First-principles data

According to G0W0 with spin-orbit coupling, O$_3$PdSr$_2$ (space group Immm) has a calculated band gap of 2.16 eV. At the r2SCAN+rVV10 level, MnNb$_3$Se$_8$ (space group P-6m2) shows a largest atomic moment of 3.21 μB, a magnetisation of 0.11 T, a size of the spin polarisation at Fermi level of 70 % and a lead of parallel spins over the best other order of -28 meV per magnetic atom. At the r²SCAN level, LaHSiO3 (space group P-62c) shows a shear modulus of 51 GPa and a Young's modulus of 131 GPa. At the r²SCAN level, Ga$_3$GeZr$_4$ (space group Pmma) shows a bulk modulus of 125 GPa. At the r²SCAN level, NaGdMgWO6 (space group P21) shows a bulk modulus of 139 GPa. According to r²SCAN, Si$_3$SnZr$_2$ (space group C222$_1$) has an energy of formation of -0.43 eV per atom. At the r²SCAN level, Ba$_2$Cu$_2$S$_5$Zr (space group C2/m) shows a net moment of 0.00 μB per atom. According to PBEsol, Ba$_2$Nb$_5$O$_9$ (space group P4/mmm) has an energy of formation of -2.67 eV per atom. According to r²SCAN, a neutral C monovacancy (V$_{C}$) in monoclinic C$_5$Nb$_6$ has a change of the net moment by a vacancy of 0.00 μB. At the r²SCAN level, CeGa$_3$Pd$_2$ (space group P6/mmm) (remark: the magnetic order is undecided) shows a net moment of 0.00 μB per atom. According to r²SCAN, CuN$_2$Zr$_4$ (space group I4/mmm) has a shear modulus of 83 GPa and a Young's modulus of 215 GPa. At the r2SCAN+rVV10 level, Cd$_5$S$_4$Te (space group I-4m2) shows a density of 5.08 g/cm³, an energy above competing phases of 23 meV/atom and a cohesive energy of 2.85 eV/atom.